Computed values

Compound	Symmetry	Theory	Total magnetic moment per atom [μB/atom]	lab value
orthorhombic calcium bismuth vanadium oxide (Ca2BiVO6)	#36	PBE	0.00	-
trigonal As2Br9Rb3	#164	r²SCAN+rVV10	0.00	-
orthorhombic lead aluminum chloride (Pb2AlCl7)	#31	r²SCAN+rVV10	0.00	-
trigonal Cl6Mo3S2	#156	PBEsol	0.00	-
triclinic I2Mo3Se2	#1	r2SCAN	0.00	-
rhombohedral LaTiO3 (lanthanum titanium trioxide)	#167	r2SCAN	0.20	LaTiO3 (phase not stated): saturation moment per atom = 0.0014 μB (polycrystal, 4.2 K, weak ferromagnet, approximate value)
orthorhombic CdFO2Sb	#62	r2SCAN	0.00	-
rhombohedral Hf-Ni-Au compound HfNi3Au2	#160	r2SCAN	0.00	-
monoclinic potassium titanium manganese hydride (KTiMnH7)	#12	PBE	0.00	-
tetragonal magnesium manganese arsenide (MgMn2As2)	#137	r²SCAN+rVV10	0.00	-
cubic thallium magnesium oxide (Tl2MgO4)	#227	r2SCAN	0.00	-
trigonal SiAs2 (silicon diarsenide)	#162	r²SCAN+rVV10	0.00	-